Computed values

compound & space group & functional & interband ε2 at 0.5 eV & interband ε2 at 0.75 eV & interband ε2 at 1 eV & interband ε2 at 1.25 eV & interband ε2 at 1.5 eV & interband ε2 at 2 eV \\
\hline
Hf3Ti & P63/mmc & r²SCAN & 19 & 35 & 44 & 31 & 29 & 26 \\